First-principles data

Si impurity at the coincidence-matched Cu(111)/bilayer-graphene heterointerface, solute coverage of one atom per 0.66 nm², surface unit cells matched 12:13, relative rotation 16.1°, -1.5% and -1.5% strain on graphene by RPBE+D4 (remark: the same calculation in r2SCAN missed its lab check; an idealized interface, with no sites tried inside the graphene) => Rice-Wang work-of-separation change ΔW_sep per segregated atom ending up on the exposed graphene (positive if strengthening) 5.02 eV
interstitial F at the coincidence interface of C54 TiSi2(001) with Si-terminated 3C-SiC(111), one solute atom per 0.59 nm², matched at 3:7 surface cells, rotated by 10.7°, SiC strained by 1.6% and 1%, with a the shortest axis and c the longest by RPBE (remark: the same calculation in r2SCAN missed its lab check; an idealized interface, with no sites tried inside the SiC) => Rice-Wang strengthening energy per solute atom (positive = strengthening, negative = embrittling), solute remaining on the TiSi₂ surface -2.35 eV
Mo at the (11-21)[1-100] symmetric tilt grain boundary in hcp Ru, one solute atom per 0.84 nm² by RPBE (remark: only its sign in r2SCAN was checked against measurements) => Rice-Wang ΔW_sep per solute, most favorable free-surface site on either side of the fracture (< 0 embrittling) -0.13 eV
Co at the Mo(110)/β-Si₃N₄(0001) coincidence interface, one solute atom per 1.05 nm², with Si₃N₄ strained 3.6% and 1.5% to fit a 15:2 surface-cell match at 19.5° rotation by RPBE (remark: the same calculation in r2SCAN missed its lab check; an idealized interface, with no sites tried inside the Si3N4; includes a transfer of charge that parted faces wouldn't have) => Rice-Wang strengthening energy per solute atom (positive = strengthening, negative = embrittling), solute remaining on the Si₃N₄ surface 0.80 eV
Cu at the Ir(111)/β-Si₃N₄(0001) coincidence interface, one solute atom per 1.60 nm², with Si₃N₄ strained 3.2% and 3.2% to fit a 25:3 surface-cell match at 30° rotation by RPBE (remark: the same calculation in r2SCAN missed its lab check; an idealized interface, with no sites tried inside the Si3N4) => change in Griffith work of interfacial separation per solute atom (Rice-Wang, negative if embrittling), solute on the iridium fracture surface 0.53 eV
Ag solute at the fcc Rh Σ5 (001) twist grain boundary, solute coverage of one atom per 0.72 nm² by r²SCAN (remark: only its sign was checked against measurements) => Rice-Wang ΔW_sep per solute, most favorable free-surface site on either side of the fracture (< 0 embrittling) -0.65 eV, change in ideal work of separation per area, solute in its most stable free-surface site on either side -0.14 J m-2
Mo (bcc) sigma-5 (210)[001] symmetric tilt boundary containing O, solute coverage of one atom per 0.89 nm² by GGA-PBEsol (remark: only its sign in r2SCAN was checked against measurements) => Rice-Wang ΔW_sep per solute, most favorable free-surface site on either side of the fracture (< 0 embrittling) -2.18 eV
interfacial Ti in the Rh(111)/Al₂O₃(0001) coincidence interface (alpha polymorph of Al₂O₃, Al-terminated), one solute atom per 0.75 nm², with Al₂O₃ strained -2.2% and -2.2% to fit a 3:1 surface-cell match at 30° rotation by RPBE (remark: the same calculation in r2SCAN missed its lab check; an idealized interface, with no sites tried inside the Al2O3; the cell's two interfaces act on each other across the thin layer) => change in Griffith work of interfacial separation per solute atom (Rice-Wang, negative if embrittling), solute on the rhodium fracture surface -0.03 eV
Mn at the Σ13 (431)[-111] symmetric tilt grain boundary in fcc Cu, one solute atom per 0.98 nm² by GGA-PBEsol (remark: only its sign in r2SCAN was checked against measurements) => Rice-Wang ΔW_sep per solute, most favorable free-surface site on either side of the fracture (< 0 embrittling) 0.36 eV
phosphorus at the coincidence-lattice interface of iridium (111) with the tantalum-terminated (0001) face of WC-type TaN, one solute atom per 1.02 nm², with TaN strained 2.7% and 2.7% to fit a 16:13 surface-cell match at 13.9° rotation by GGA-PBEsol (remark: the same calculation in r2SCAN missed its lab check; an idealized interface, with no sites tried inside the TaN; the conductor would break within itself first) => Rice-Wang strengthening energy per solute atom (positive = strengthening, negative = embrittling), solute remaining on the TaN surface -2.60 eV
interstitial H at the Σ3 (112)[1-10] symmetric tilt grain boundary in L12 Al3Sc, one solute atom per 1.64 nm² by GGA-PBEsol (remark: not checked against measurements; the cut leaves faces that lie above the crystal's plain ones) => Rice-Wang ΔW_sep per solute, most favorable free-surface site on either side of the fracture (< 0 embrittling) -0.66 eV
Sb substituting for Si at the (211) twin boundary in C11b MoSi2, one solute atom per 0.85 nm² by GGA-PBEsol (remark: not checked against measurements) => Rice-Wang ΔW_sep per solute, most favorable free-surface site on either side of the fracture (< 0 embrittling) -1.80 eV
S at the coincidence interface of Rh(111) with bcc Ta(110), one solute atom per 0.75 nm², matched at 6:5 surface cells, rotated by 19.5°, Ta strained by -0.4% and -2.4% by r²SCAN (remark: this method missed its lab check; an idealized interface, with no sites tried inside the Ta; the host has moments that may be an artifact; the conductor would break within itself first) => change in Griffith work of interfacial separation per solute atom (Rice-Wang, negative if embrittling), solute on the tantalum fracture surface -3.67 eV, W_sep(segregated) − W_sep(clean), solute on the Ta free surface -0.78 J m-2
P substituting for Si at the coincidence interface of C54 TiSi2(001) with Ru(0001), solute coverage of one atom per 0.79 nm², 1 surface cells matched to 3, twisted by 29.9°, Ru under 2% and 1.4% strain, shortest axis taken as a and longest as c by GGA-PBEsol (remark: the same calculation in r2SCAN missed its lab check; an idealized interface, with no sites tried inside the Ru; the conductor would break within itself first) => Rice-Wang strengthening energy per solute atom (positive = strengthening, negative = embrittling), solute remaining on the TiSi₂ surface -0.03 eV
interstitial C at the Σ5 (310)[001] symmetric tilt grain boundary in CsCl-type RhAl, one solute atom per 0.84 nm² by RPBE (remark: not checked against measurements) => Rice-Wang ΔW_sep per solute, most favorable free-surface site on either side of the fracture (< 0 embrittling) -0.41 eV
O at the coincidence interface of Ir(111) with Al-terminated α-Al2O3(0001), one solute atom per 0.77 nm², matched at 3:1 surface cells, rotated by 30°, Al2O3 strained by -1.1% and -1.1% by r²SCAN (remark: this method missed its lab check; an idealized interface, with no sites tried inside the Al2O3; the cell's two interfaces act on each other across the thin layer) => Rice-Wang strengthening energy per solute atom (positive = strengthening, negative = embrittling), solute remaining on the Al₂O₃ surface 0.76 eV, shift in the work of separation per unit interface area due to segregation, for cleavage leaving the solute on Al₂O₃ 0.16 J m-2